Q: What does DFT-r2SCAN give for Ni3B in I-4?
A: The magnetization M is 0.0 μB per atom.

Q: What does DFT-r2SCAN give for ZnGeP2 in I-4?
A: The magnetization M is 0.0 μB per atom.

Q: What does DFT-r2SCAN give for cubic La₂PdPb₆ in No. 225?
A: The magnetization M is 0.0 μB per atom.

Q: What does DFT-HSE06 give for monoclinic Y₂ScAlO₆ in No. 14?
A: The magnetization M is 0.0 μB per atom.